Calculated properties

Task: estimate the HSE06 result for a nearest-neighbor Ge_Zr–O_i pair in monoclinic ZrO2 [P21/c] (charge +1, spin 1/2, about C1 symmetry, nucleus: O with 1 Ge at 1.86 Å and 2 Zr at 2.08 to 2.19 Å, 3.33 Å from the atom with the most spin).
Answer: oxygen-17 hyperfine interaction tensor eigenvalue closest to zero -2.35 MHz, ¹⁷O principal hyperfine coupling constant (middle by magnitude) -2.61 MHz, ¹⁷O A-tensor eigenvalue of largest magnitude -23.6 MHz and A_iso^core(¹⁷O) 5.58 MHz

Task: estimate the HSE06 result for a nearest-neighbor W_Hf–Y_Hf pair in HfZrO4 [Pc] (polar orthorhombic phase, Hf and Zr in alternate (001) planes, charge 0, spin 1/2, about C1 symmetry, nucleus: O with 1 W at 2.07 Å, 2 Zr at 2.17 to 2.33 Å and 1 Hf at 2.29 Å, 2.07 Å from the atom with the most spin).
Answer: oxygen-17 hyperfine interaction tensor eigenvalue closest to zero 4.96 MHz, ¹⁷O principal hyperfine coupling constant (middle by magnitude) 6.41 MHz, ¹⁷O A-tensor eigenvalue of largest magnitude -9.16 MHz and A_iso^core(¹⁷O) 2.22 MHz

Q: What does HSE06 give for a nearest-neighbor Ca_Ga–Si_Ga pair in beta-Ga2O3 [C2/m] (charge +1, spin 1/2, on the Ga site with 4 O at a mean 1.84 Å and the Ga site with 6 O at a mean 2.00 Å, about C1 symmetry, nucleus: O with 3 Ga at 1.84 to 1.96 Å, 2.84 Å from the atom with the most spin)?
A: The oxygen-17 hyperfine interaction tensor eigenvalue closest to zero is -1.16 MHz, the ¹⁷O principal hyperfine coupling constant (middle by magnitude) is -1.38 MHz, the ¹⁷O A-tensor eigenvalue of largest magnitude is -25.3 MHz and the A_iso^core(¹⁷O) is 6.55 MHz.

Q: What does HSE06 give for a nearest-neighbor Mg_Hf–Cu_i pair in monoclinic HfO2 [P21/c] (charge 0, spin 1/2, about C1 symmetry, nucleus: O with 1 Cu at 1.93 Å and 3 Hf at 2.12 to 2.19 Å, 1.93 Å from the atom with the most spin)?
A: The oxygen-17 hyperfine interaction tensor eigenvalue closest to zero is -15.8 MHz, the ¹⁷O principal hyperfine coupling constant (middle by magnitude) is -16.0 MHz, the ¹⁷O A-tensor eigenvalue of largest magnitude is -59.4 MHz and the A_iso^core(¹⁷O) is 11.4 MHz.

Task: estimate the HSE06 result for a nearest-neighbor Al_Y–N_O pair in cubic Y2O3 [Ia-3] (charge +2, spin 1/2, on the Y site with 6 O at a mean 2.28 Å, about C1 symmetry, nucleus: O with 4 Y at 2.24 to 2.34 Å, 3.07 Å from the atom with the most spin).
Answer: oxygen-17 hyperfine interaction tensor eigenvalue closest to zero -0.84 MHz, ¹⁷O principal hyperfine coupling constant (middle by magnitude) -0.97 MHz, ¹⁷O A-tensor eigenvalue of largest magnitude -6.09 MHz and A_iso^core(¹⁷O) 1.21 MHz

Task: estimate the HSE06 result for a nearest-neighbor N_O–Cu_i pair in alpha-Al2O3 (charge -1, spin 1/2, about C1 symmetry, nucleus: O with 3 Al at 1.82 to 1.88 Å and 1 Cu at 2.01 Å, 2.53 Å from the atom with the most spin) (remark: this charge is never the stable one).
Answer: oxygen-17 hyperfine interaction tensor eigenvalue closest to zero -149 MHz, ¹⁷O principal hyperfine coupling constant (middle by magnitude) -149 MHz, ¹⁷O A-tensor eigenvalue of largest magnitude -205 MHz and A_iso^core(¹⁷O) 13.0 MHz

Task: estimate the HSE06 result for Ru on Sn's site in rutile SnO2 [P42/mnm] (charge +1, spin 3/2, about D2h symmetry, nucleus: O with 3 Sn at 2.06 to 2.07 Å, 4.25 Å from the atom with the most spin, mean of 8 alike).
Answer: oxygen-17 hyperfine interaction tensor eigenvalue closest to zero -0.01 MHz, ¹⁷O principal hyperfine coupling constant (middle by magnitude) -0.08 MHz, ¹⁷O A-tensor eigenvalue of largest magnitude -0.92 MHz and A_iso^core(¹⁷O) 0.15 MHz

Task: estimate the HSE06 result for a nearest-neighbor N_O–N_O pair in MgO (charge +2, spin 1, about D2h symmetry, nucleus: O with 6 Mg at 2.06 to 2.17 Å, 3.41 Å from the atom with the most spin, mean of 8 alike).
Answer: oxygen-17 hyperfine interaction tensor eigenvalue closest to zero 0.05 MHz, ¹⁷O principal hyperfine coupling constant (middle by magnitude) 0.06 MHz, ¹⁷O A-tensor eigenvalue of largest magnitude -1.19 MHz and A_iso^core(¹⁷O) 0.20 MHz

Task: estimate the HSE06 result for a nearest-neighbor O_N–Va_B pair in zincblende BN (charge +1, spin 3/2, about C3v symmetry, nucleus: O with 3 B at 1.55 Å, part of the defect, 2.81 Å from the atom with the most spin) (remark: a state with opposed spins is lower; not HSE06's ground state).
Answer: oxygen-17 hyperfine interaction tensor eigenvalue closest to zero -5.99 MHz, ¹⁷O principal hyperfine coupling constant (middle by magnitude) -5.99 MHz, ¹⁷O A-tensor eigenvalue of largest magnitude -15.4 MHz and A_iso^core(¹⁷O) 2.68 MHz

Q: What does HSE06 give for a nearest-neighbor Hf_Si–Cu_i pair in alpha-quartz SiO2 [P3221] (charge 0, spin 1/2, about C1 symmetry, nucleus: O with 1 Si at 1.59 Å and 1 Hf at 1.98 Å, 2.56 Å from the atom with the most spin) (remark: this charge is never the stable one)?
A: The oxygen-17 hyperfine interaction tensor eigenvalue closest to zero is -30.3 MHz, the ¹⁷O principal hyperfine coupling constant (middle by magnitude) is -31.0 MHz, the ¹⁷O A-tensor eigenvalue of largest magnitude is -73.8 MHz and the A_iso^core(¹⁷O) is 11.3 MHz.

Task: estimate the HSE06 result for Mo_Ti in rutile (TiO2) (charge 0, spin 1, about C2h symmetry, nucleus: O with 2 Ti at 1.96 to 2.00 Å and 1 Mo at 1.97 Å, 1.97 Å from the atom with the most spin, mean of 2 alike).
Answer: oxygen-17 hyperfine interaction tensor eigenvalue closest to zero 4.38 MHz, ¹⁷O principal hyperfine coupling constant (middle by magnitude) -4.50 MHz, ¹⁷O A-tensor eigenvalue of largest magnitude 7.37 MHz and A_iso^core(¹⁷O) 0.19 MHz